Calculated properties

## Be1 K4 P2 (R-3m, No. 166)
HSE06 with spin-orbit coupling where it matters, at 300 K results
HSE06 hole DOS mass: 15.70 m₀